First-principles data

O vacancy near the a-Al2O3/monolayer-MoS2 interface, 2.8 Å deep in the a-Al2O3 layer measured from interface 2, bonded to 3 Al / HSE06+D3(BJ) (remark: one site in one model; this method missed its lab check) / isotropic HFCC (27Al) of the atom with the largest spin population, charge state +1 1104.9 MHz
near-interfacial oxygen vacancy in the Al2O3/Ge(001) system, in amorphous Al2O3, 6.0 Å from interface 1 (Al2O3 on the top Ge(001) surface), site bonded to 3 Al / HSE06 (remark: one site in one model; this method missed its lab check) / isotropic HFCC (27Al) of the atom with the largest spin population, charge state +1 400.9 MHz
oxygen vacancy with incorporated hydrogen near the interface between amorphous Al2O3 and the amorphous SiO2 beneath it, depth in a-Al2O3 = 2.1 Å, relative to interface 1 / HSE06 (remark: one site in one model; this method missed its lab check) / isotropic HFCC (27Al) of the atom with the largest spin population, charge state 0 799.2 MHz